First-principles data

We ran r2SCAN meta-GGA on tetragonal intermetallic Ti3Au5 [P4/mmm] and found that its spin contribution to the total magnetic moment with SOC is 1.14 μB per formula unit. When Fe7Sb10O18Br8 [P-1] is calculated with r2SCAN+U+rVV10, the spin contribution to the total magnetic moment with SOC is 12.00 μB per formula unit. We ran r2SCAN meta-GGA on tetragonal intermetallic Y3Sn2 [P4/mbm] and found that its spin contribution to the total magnetic moment with SOC is 0.40 μB per formula unit. We ran r2SCAN meta-GGA on tetragonal yttrium nickel platinum silicide (Y2Ni3PtSi4) [P-4m2] and found that its spin contribution to the total magnetic moment with SOC is 0.56 μB per formula unit. We ran r2SCAN meta-GGA on Ta4FeAs [P4/mcc] and found that its spin contribution to the total magnetic moment with SOC is 0.00 μB per formula unit. When monoclinic La4IrAsTe2 [P2/m] is calculated with r2SCAN+rVV10, the spin contribution to the total magnetic moment with SOC is 0.25 μB per formula unit. When Sc6RuSb2 [P-62m] is calculated with r2SCAN meta-GGA, the spin contribution to the total magnetic moment with SOC is 0.57 μB per formula unit. We ran r2SCAN meta-GGA on Cs2AlPu3O12 [R-3m] and found that its spin contribution to the total magnetic moment with SOC is 2.83 μB per formula unit. We ran r2SCAN meta-GGA on Pa2ScB6C3 [P6/mmm] and found that its spin contribution to the total magnetic moment with SOC is 0.00 μB per formula unit. We ran r2SCAN meta-GGA on rhombohedral Na6IF12 [R-3] and found that its spin contribution to the total magnetic moment with SOC is 1.00 μB per formula unit. When triclinic copper manganese telluride (CuMnTe3) [P-1] is calculated with r2SCAN+rVV10, the spin contribution to the total magnetic moment with SOC is 3.54 μB per formula unit. We ran r2SCAN+U on triclinic thallium zinc neptunium oxide (Tl2ZnNp3O12) [P-1] and found that its spin contribution to the total magnetic moment with SOC is 0.94 μB per formula unit. We ran r2SCAN meta-GGA on orthorhombic barium mercury fluoride (Ba2HgF8) [Immm] and found that its spin contribution to the total magnetic moment with SOC is 0.49 μB per formula unit. When hexagonal intermetallic Gd5CuBi3 [P6_3/mcm] is calculated with r2SCAN+rVV10, the spin contribution to the total magnetic moment with SOC is 39.74 μB per formula unit. We ran r2SCAN meta-GGA on tetragonal intermetallic Ba4AuIn2 [I4/mmm] and found that its spin contribution to the total magnetic moment with SOC is 0.60 μB per formula unit. When orthorhombic thorium sesquisulfide [Pnma] is calculated with r2SCAN meta-GGA, the spin contribution to the total magnetic moment with SOC is 0.30 μB per formula unit. When cubic lutetium osmium germanide (Lu4Os7Ge6) [Im-3m] is calculated with r2SCAN meta-GGA, the spin contribution to the total magnetic moment with SOC is 0.00 μB per formula unit. When orthorhombic intermetallic Hf4ZrTi3 [Pmm2] is calculated with r2SCAN meta-GGA, the spin contribution to the total magnetic moment with SOC is 0.72 μB per formula unit. We ran r2SCAN+rVV10 on monoclinic vanadium ditelluride and found that its spin contribution to the total magnetic moment with SOC is 1.49 μB per formula unit. When monoclinic barium platinum arsenide (Ba8PtAs2) [C2/m] is calculated with r2SCAN meta-GGA, the spin contribution to the total magnetic moment with SOC is 1.21 μB per formula unit. When tetragonal La2Sc2CBi2 [I4/mmm] is calculated with r2SCAN+rVV10, the spin contribution to the total magnetic moment with SOC is 1.32 μB per formula unit. When La12In3Sn [P4/mmm] is calculated with r2SCAN meta-GGA, the spin contribution to the total magnetic moment with SOC is 1.40 μB per formula unit. We ran r2SCAN meta-GGA on rhombohedral Rb2Ga(IO3)6 [R-3] and found that its spin contribution to the total magnetic moment with SOC is 0.85 μB per formula unit.